Simulation summary

When a substrate-free HfO₂ film 6 cation layers thick, cut parallel to the (101) plane of the tetragonal P42/nmc crystal (Miller-indexed on a 3.6 × 3.6 × 5.2 Å cell, no adsorbates, 1 Ta and 1 N on Hf and O sites respectively per 45 Å² cell in the first subsurface cation layer) is calculated with r²SCAN+rVV10 (remark: not checked against measurements; includes the doped film's leaving its phase), the mean bond-vector displacement upon doping in cation plane 1 from the face nearest the dopants is 0.50 Å, the mean bond-vector displacement upon doping in cation plane 2 from the face nearest the dopants is 0.50 Å, the mean bond-vector displacement upon doping in cation plane 3 from the face nearest the dopants is 0.48 Å, the mean bond-vector displacement upon doping in cation plane 4 from the face nearest the dopants is 0.48 Å, the mean bond-vector displacement upon doping in cation plane 5 from the face nearest the dopants is 0.49 Å and the mean bond-vector displacement upon doping in cation plane 6 from the face nearest the dopants is 0.50 Å.
When a freestanding HfO₂ membrane with (111) faces and 6 cation layers, derived from the polar oIII polymorph (Pca2_1) (polar axis c, with 1 × (OH⁻ added on the positive face and H⁺ added on the negative face), doped with 1 La for Hf and 1 interstitial H per 45 Å² cell, dopants in the outermost cation layer at the polarization's positive face) is calculated with r²SCAN+rVV10 (remark: not checked against measurements; includes a lasting rearrangement of the host), the mean doping-induced bond-vector change in cation layer 1 from the positive polar face is 0.36 Å, the mean doping-induced bond-vector change in cation layer 2 from the positive polar face is 0.08 Å, the mean doping-induced bond-vector change in cation layer 3 from the positive polar face is 0.02 Å, the mean doping-induced bond-vector change in cation layer 4 from the positive polar face is 0.00 Å, the mean doping-induced bond-vector change in cation layer 5 from the positive polar face is 0.00 Å and the mean doping-induced bond-vector change in cation layer 6 from the positive polar face is 0.00 Å.
We ran r²SCAN+rVV10 on a freestanding Hf₀.₅Zr₀.₅O₂ membrane with (001) faces and 6 cation layers, derived from the polar oIII polymorph (Pca2_1) (polar axis c, Hf and Zr in alternate planes, 1×2 cell, with 2 × (OH⁻ added on the positive face and H⁺ added on the negative face), doped with 1 N for O and 1 F for O per 53 Å² cell, dopants in the middle layers) (remark: not checked against measurements) and found that its mean doping-induced bond-vector change in cation layer 1 from the positive polar face is 0.05 Å, its mean doping-induced bond-vector change in cation layer 2 from the positive polar face is 0.08 Å, its mean doping-induced bond-vector change in cation layer 3 from the positive polar face is 0.12 Å, its mean doping-induced bond-vector change in cation layer 4 from the positive polar face is 0.05 Å, its mean doping-induced bond-vector change in cation layer 5 from the positive polar face is 0.02 Å and its mean doping-induced bond-vector change in cation layer 6 from the positive polar face is 0.01 Å.
When a free-standing (110) film of 6 cation layers cut from rutile (P42/mnm) GeO2 (2×1 cell, bare, doped with 2 N for O and 1 O vacancy per 36 Å² cell, dopants in the middle layers) is calculated with r²SCAN+rVV10 (remark: not checked against measurements), the mean change on doping in the bond vectors of cation layer 1, counted from the surface, mean of both faces is 0.01 Å, the mean change on doping in the bond vectors of cation layer 2, counted from the surface, mean of both faces is 0.03 Å and the mean change on doping in the bond vectors of cation layer 3, counted from the surface, mean of both faces is 0.24 Å.
We ran r²SCAN+rVV10 on a freestanding HfO₂ membrane with (1̄11) faces and 6 cation layers, derived from the monoclinic P21/c polymorph (clean film with 2 Sm on the Hf sublattice and 1 O vacancy per cell (A = 44 Å²), Sm in the cation layer nearest the vacuum) (remark: not checked against measurements) and found that its mean bond-vector displacement upon doping in cation plane 1 from the face nearest the dopants is 0.50 Å, its mean bond-vector displacement upon doping in cation plane 2 from the face nearest the dopants is 0.08 Å, its mean bond-vector displacement upon doping in cation plane 3 from the face nearest the dopants is 0.02 Å, its mean bond-vector displacement upon doping in cation plane 4 from the face nearest the dopants is 0.01 Å, its mean bond-vector displacement upon doping in cation plane 5 from the face nearest the dopants is 0.01 Å and its mean bond-vector displacement upon doping in cation plane 6 from the face nearest the dopants is 0.01 Å.
When a freestanding anatase-phase (I41/amd) TiO₂ nanosheet with (101) faces and 6 cation layers (1 Ba_Ti and 1 V_O in a bare 2×1 cell of 39 Å², dopants in the first subsurface cation layer) is calculated with r²SCAN+rVV10 (remark: not checked against measurements), the mean bond-vector displacement upon doping in cation plane 1 from the face nearest the dopants is 0.81 Å, the mean bond-vector displacement upon doping in cation plane 2 from the face nearest the dopants is 0.78 Å, the mean bond-vector displacement upon doping in cation plane 3 from the face nearest the dopants is 0.07 Å, the mean bond-vector displacement upon doping in cation plane 4 from the face nearest the dopants is 0.02 Å, the mean bond-vector displacement upon doping in cation plane 5 from the face nearest the dopants is 0.01 Å and the mean bond-vector displacement upon doping in cation plane 6 from the face nearest the dopants is 0.01 Å.
When a freestanding ZrO₂ membrane with (111) faces and 6 cation layers, derived from the polar oIII polymorph (Pca2_1) (polar axis c, with 1 × (OH⁻ added on the positive face and H⁺ added on the negative face), doped with 1 La for Zr and 1 interstitial H per 46 Å² cell, dopants in the outermost cation layer at the polarization's negative face) is calculated with r²SCAN+rVV10 (remark: not checked against measurements), the mean doping-induced bond-vector change in cation layer 1 from the positive polar face is 0.00 Å, the mean doping-induced bond-vector change in cation layer 2 from the positive polar face is 0.00 Å, the mean doping-induced bond-vector change in cation layer 3 from the positive polar face is 0.01 Å, the mean doping-induced bond-vector change in cation layer 4 from the positive polar face is 0.02 Å, the mean doping-induced bond-vector change in cation layer 5 from the positive polar face is 0.08 Å and the mean doping-induced bond-vector change in cation layer 6 from the positive polar face is 0.36 Å.
We ran r²SCAN+rVV10 on a freestanding ZrO₂ membrane with (001) faces and 6 cation layers, derived from the monoclinic P21/c polymorph (2×1 cell, bare, doped with 1 N for O and 1 F for O per 54 Å² cell, dopants in the second cation layer) (remark: not checked against measurements) and found that its mean bond-vector displacement upon doping in cation plane 1 from the face nearest the dopants is 0.03 Å, its mean bond-vector displacement upon doping in cation plane 2 from the face nearest the dopants is 0.11 Å, its mean bond-vector displacement upon doping in cation plane 3 from the face nearest the dopants is 0.09 Å, its mean bond-vector displacement upon doping in cation plane 4 from the face nearest the dopants is 0.03 Å, its mean bond-vector displacement upon doping in cation plane 5 from the face nearest the dopants is 0.01 Å and its mean bond-vector displacement upon doping in cation plane 6 from the face nearest the dopants is 0.01 Å.
When a freestanding Hf₀.₅Zr₀.₅O₂ membrane with (111) faces and 6 cation layers, derived from the polar oIII polymorph (Pca2_1) (polar axis c, Hf and Zr in alternate planes, 1×2 cell, with 2 × (OH⁻ added on the positive face and H⁺ added on the negative face), doped with 1 Si for Hf per 91 Å² cell, dopants in the middle layers) is calculated with r²SCAN+rVV10 (remark: not checked against measurements), the mean doping-induced bond-vector change in cation layer 1 from the positive polar face is 0.01 Å, the mean doping-induced bond-vector change in cation layer 2 from the positive polar face is 0.02 Å, the mean doping-induced bond-vector change in cation layer 3 from the positive polar face is 0.05 Å, the mean doping-induced bond-vector change in cation layer 4 from the positive polar face is 0.17 Å, the mean doping-induced bond-vector change in cation layer 5 from the positive polar face is 0.07 Å and the mean doping-induced bond-vector change in cation layer 6 from the positive polar face is 0.03 Å.
We ran r²SCAN+rVV10 on a freestanding ZrO₂ membrane with (1̄11) faces and 6 cation layers, derived from the monoclinic P21/c polymorph (clean film with 2 Dy on the Zr sublattice and 1 O vacancy per cell (A = 44 Å²), Dy in the cation layer nearest the vacuum) (remark: not checked against measurements) and found that its mean bond-vector displacement upon doping in cation plane 1 from the face nearest the dopants is 0.44 Å, its mean bond-vector displacement upon doping in cation plane 2 from the face nearest the dopants is 0.08 Å, its mean bond-vector displacement upon doping in cation plane 3 from the face nearest the dopants is 0.02 Å, its mean bond-vector displacement upon doping in cation plane 4 from the face nearest the dopants is 0.01 Å, its mean bond-vector displacement upon doping in cation plane 5 from the face nearest the dopants is 0.00 Å and its mean bond-vector displacement upon doping in cation plane 6 from the face nearest the dopants is 0.00 Å.
When a free-standing (110) film of 6 cation layers cut from rutile (P42/mnm) TiO2 (2×1 cell, bare, doped with 1 La for Ti and 1 interstitial H per 38 Å² cell, dopants in the outermost cation layer) is calculated with r²SCAN+rVV10 (remark: not checked against measurements), the mean bond-vector displacement upon doping in cation plane 1 from the face nearest the dopants is 0.46 Å, the mean bond-vector displacement upon doping in cation plane 2 from the face nearest the dopants is 0.10 Å, the mean bond-vector displacement upon doping in cation plane 3 from the face nearest the dopants is 0.03 Å, the mean bond-vector displacement upon doping in cation plane 4 from the face nearest the dopants is 0.01 Å, the mean bond-vector displacement upon doping in cation plane 5 from the face nearest the dopants is 0.01 Å and the mean bond-vector displacement upon doping in cation plane 6 from the face nearest the dopants is 0.00 Å.
We ran r²SCAN+rVV10 on a freestanding Hf₀.₅Zr₀.₅O₂ membrane with (1̄11) faces and 6 cation layers, derived from the monoclinic P21/c polymorph (Hf and Zr in alternate planes, bare, doped with 1 Ce for Hf per 44 Å² cell, dopants in the outermost cation layer) (remark: not checked against measurements) and found that its mean bond-vector displacement upon doping in cation plane 1 from the face nearest the dopants is 0.15 Å, its mean bond-vector displacement upon doping in cation plane 2 from the face nearest the dopants is 0.03 Å, its mean bond-vector displacement upon doping in cation plane 3 from the face nearest the dopants is 0.01 Å, its mean bond-vector displacement upon doping in cation plane 4 from the face nearest the dopants is 0.00 Å, its mean bond-vector displacement upon doping in cation plane 5 from the face nearest the dopants is 0.00 Å and its mean bond-vector displacement upon doping in cation plane 6 from the face nearest the dopants is 0.00 Å.
When a freestanding ZrO₂ membrane with (100) faces and 6 cation layers, derived from the polar oIII polymorph (Pca2_1) (polar c direction, nothing adsorbed, each 51 Å² 1×2 cell with 1 O vacancy and 2 Nd in place of Zr, Nd in the second cation plane from the top) is calculated with r²SCAN+rVV10 (remark: not checked against measurements), the mean bond-vector displacement upon doping in cation plane 1 from the face nearest the dopants is 0.47 Å, the mean bond-vector displacement upon doping in cation plane 2 from the face nearest the dopants is 0.42 Å, the mean bond-vector displacement upon doping in cation plane 3 from the face nearest the dopants is 0.13 Å, the mean bond-vector displacement upon doping in cation plane 4 from the face nearest the dopants is 0.05 Å, the mean bond-vector displacement upon doping in cation plane 5 from the face nearest the dopants is 0.03 Å and the mean bond-vector displacement upon doping in cation plane 6 from the face nearest the dopants is 0.02 Å.
When a freestanding anatase-phase (I41/amd) TiO₂ nanosheet with (101) faces and 6 cation layers (bare 2×1 supercell of 39 Å² with 1 Al substituting for Ti and 1 interstitial H, dopants at mid-film) is calculated with r²SCAN+rVV10 (remark: not checked against measurements), the mean change on doping in the bond vectors of cation layer 1, counted from the surface, mean of both faces is 0.01 Å, the mean change on doping in the bond vectors of cation layer 2, counted from the surface, mean of both faces is 0.03 Å and the mean change on doping in the bond vectors of cation layer 3, counted from the surface, mean of both faces is 0.10 Å.
We ran r²SCAN+rVV10 on a freestanding anatase-phase (I41/amd) TiO₂ nanosheet with (101) faces and 6 cation layers (2×1 cell, bare, 1 Ca on Ti sites and 1 O vacancy per 39 Å² cell, dopants in the middle layers) (remark: not checked against measurements) and found that its mean change on doping in the bond vectors of cation layer 1, counted from the surface, mean of both faces is 0.03 Å, its mean change on doping in the bond vectors of cation layer 2, counted from the surface, mean of both faces is 0.06 Å and its mean change on doping in the bond vectors of cation layer 3, counted from the surface, mean of both faces is 0.34 Å.
When a freestanding ZrO₂ membrane with (001) faces and 6 cation layers, derived from the monoclinic P21/c polymorph (2×1 cell, bare, 1 Mg on Zr sites and 1 O vacancy per 54 Å² cell, dopants in the middle layers) is calculated with r²SCAN+rVV10 (remark: not checked against measurements; the doped film is only metastable), the mean change on doping in the bond vectors of cation layer 1, counted from the surface, mean of both faces is 0.14 Å, the mean change on doping in the bond vectors of cation layer 2, counted from the surface, mean of both faces is 0.18 Å and the mean change on doping in the bond vectors of cation layer 3, counted from the surface, mean of both faces is 0.37 Å.